## Na₄BrF₃ (space group #221)
PBEsol+D3(BJ) results
enthalpy of formation: -2.32 eV per atom

## In₂CdTe₂Se₂ (space group #5)
PET-OMat-S (machine-learned potential) results
enthalpy of formation: -0.48 eV per atom

## Mg₄STe₂Se (space group #6)
r2SCAN results
enthalpy of formation: -1.26 eV per atom

## Mo₃TaHf₂ (space group #99)
LDA results
remark: doubtful: it includes the strain energy of another functional's geometry
enthalpy of formation: -0.11 eV per atom

## Hf2Ti2CN3 (space group P3m1)
HSE06 results
enthalpy of formation: -1.46 eV per atom

## Sn₄AuCuMg₂Ba₄ (space group #44)
rev-vdW-DF2 results
remark: doubtful: it includes the strain energy of another functional's geometry
enthalpy of formation: -0.53 eV per atom

## Ag6TeO6 (space group R-3)
PBEsol results
remark: doubtful: two programs disagree under PBEsol
enthalpy of formation: -0.37 eV per atom

## AgCuSn (space group Cc)
LDA results
remark: doubtful: it includes the strain energy of another functional's geometry
enthalpy of formation: 0.10 eV per atom

## LaY₂Mg₃ (space group #123)
optB88-vdW results
remark: doubtful: it includes the strain energy of another functional's geometry
enthalpy of formation: -0.10 eV per atom

## GaAgY (space group #187)
optB86b-vdW results
enthalpy of formation: -0.55 eV per atom

## ZnNa₄Sb₂ (space group #166)
PBEsol results
enthalpy of formation: -0.31 eV per atom

## HgCu₂BrCl₂I (space group #1)
HSE06 results
enthalpy of formation: -0.60 eV per atom

## ZrCs₂Se₃ (space group #63)
MACE-MPA-0+D3(BJ) (machine-learned potential) results
enthalpy of formation: -1.40 eV per atom

## Ti6In2N (space group P4/mmm)
HSE06 results
remark: doubtful: it includes the strain energy of another functional's geometry
enthalpy of formation: -0.56 eV per atom

## W2IrRu (space group Cmmm)
PET-MAD-S 1.6 (machine-learned potential) results
enthalpy of formation: -0.13 eV per atom

## Ta2MoWC2 (space group P3m1)
MACE-MPA-0 (machine-learned potential) results
enthalpy of formation: -0.32 eV per atom